1. monoclinic ZrO2 (#14), Co(Zr), charge +2, spin 5/2, about C1 symmetry, nucleus: Zr with 7 O at 2.02 to 2.28 Å, 3.93 Å from the atom with the most spin: HSE06 (remark: not checked against measurements; a lower, rearranged state exists; the ground state is unsure) e²qQ/h (⁹¹Zr) -44.2 MHz, EFG asymmetry parameter η 0.27